First-principles data

Crystal & System & Theory & Result \\
\hline
gas-phase proton-transfer reaction Pt(CH3)2(CO)2 + HCOOH → Pt(HCOO)(CH3)(CO)2 + CH4 & - & ωB97X-D3(BJ) & bond length r(Pt–C) (reactant 1, reacting bond) 2.09 Å; Pt–C Mayer bond order in the first reactant (reacting bond) 0.88; q(Pt) (Hirshfeld, reactant 1) 0.27 e; reacting H-O bond distance in reactant 2 0.97 Å; Mayer bond order of the reacting H-O bond in the second reactant 0.95 \\
the reactant complex of the gas-phase ligand exchange Pt(CH3)2(cod) + Al(C2H5)3 → Pt(C2H5)(CH3)(cod) + Al(C2H5)2(CH3) & singlet; cod: 1,5-cyclooctadiene & ωB97X-D3(BJ) & platinum–carbon distance for the bond that the reaction cleaves 2.05 Å; Mayer bond index of the Pt-C bond that the reaction cleaves 0.97; aluminum–carbon distance for the bond that the reaction cleaves 1.99 Å; Mayer bond index of the Al-C bond that the reaction cleaves 1.00; platinum–carbon distance for the bond that the reaction forms 3.64 Å; MBO of the Pt–C bond that forms in the reaction 0.00 \\